Within r2SCAN+rVV10, the band of the O-H stretch of hydrogen-bonded OH bonded to Si (the lower in wavenumber of 2 such; one mode per cell) at the reacting site after the step Hf-O-H* + ZnEt2 → Hf-O-ZnEt* + C2H6 (earlier: HfCl4 binds at O-H and loses Cl as HCl, then H2O replaces the grafted group's Cl with OH, releasing HCl (three times)) on α-cristobalite SiO$_2$(101) surface with 4.9 single silanol groups per nm² (1.6 nm² supercell) (remark: not checked against measurements; the product may have lower forms) is found to have an infrared intensity (per cell, field normal to the surface) of 340 km/mol.